When Cs2PbCdBr3Cl3 (space group R3) (start: r²SCAN, carriers: both) is calculated with G₀W₀@r2SCAN, the m_h* (G0W0, heaviest direction) is 0.62 mₑ, the assured hole DOS mass m_dh from single-shot GW is 1.63 mₑ, the G0W0 Fermi surface complexity factor for holes is 4.4 and the assured N_v*K* for holes from single-shot GW is 4.4.